Simulation summary

Crystal	System	Method	Remark	Energy of the solute at its most stable segregation site minus that on a substitutional site in bulk RhAl [eV]
zirconium atom replacing aluminum at the Σ3 [1-10](111) symmetric tilt grain boundary in RhAl of CsCl type	one solute atom per 0.61 nm²	DFT (r2SCAN)	not checked against measurements	-0.31